bismuth titanium niobate [I4mm] was studied in r2SCAN meta-GGA, where its mean Bader charge (Bi) equals 2.00 e, its mean Bader charge (Ti) equals 2.32 e, its mean Bader charge (Nb) equals 2.90 e and its mean Bader charge (O) equals -1.25 e.